Computed values

| Crystal | Symmetry | System | Functional | Result |
|---|---|---|---|---|
| MgZnGe₂O₆ | R3 | - | DFT (PBEsol) | hole effective mass mh* harmonically averaged over directions 2.192 mₑ; G_VRH 80.63 GPa; modulus of elasticity (Hill average) 210.1 GPa; C11 353.9 GPa; C12 147.0 GPa |
| Sn2CoTaO6 | Fm-3m | - | WC | hole effective mass mh* harmonically averaged over directions 1.107 mₑ |
| ordered Ga₀.₅Al₀.₅N | Pmc2₁ | uniaxial strain ε = -3% along [010] | DFT (PBEsol) | hole effective mass mh* harmonically averaged over directions 0.642 mₑ; energy relative to the unstrained structure 9.178 meV per atom; σ (uniaxial, tension positive) -8.829 GPa |
| Sr₃HfTi₂O₉ | P4/mmm | - | vdW-DF | hole effective mass mh* harmonically averaged over directions 1.465 mₑ |